According to DFT (PBEsol), YMnFeGe2 (space group I-4m2, #119) (+0.75% isotropic strain within the (001) plane) has a cell length a of 3.917 angstrom, a unit cell dimension c of 10.39 angstrom, a crystallographic density Dx of 7.186 g cm⁻³, a nearest-neighbor distance averaged over all atoms of 2.501 angstrom, a shortest center-to-vertex distance in the Fe coordination polyhedron of 2.364 angstrom and a d_max from Fe to its first coordination shell of 2.364 angstrom.